1. ordered Hf₀.₈Ti₀.₂N (100) surface (#87), film thickness 7.0 Å: MS1 E_vac − EF 2.4 eV
2. ordered HgSe₀.₅Te₀.₅ (110) surface (#122), film thickness 4.5 Å: GW (G₀W₀@PBEsol) theoretical direct band gap 2.458 eV
3. Y2Pd5Cu5 (Pmmm), Zr substituting for Y (18-fold site), 1 in 4: PBEsol average DOS within approximately ±0.4 eV of the Fermi level 0.388 states/eV per atom
4. NdTe₃ (#63), ultrathin sheet, 1 monolayer: r²SCAN+D3(BJ) (remark: doubtful) E_vac − EF 5.2 eV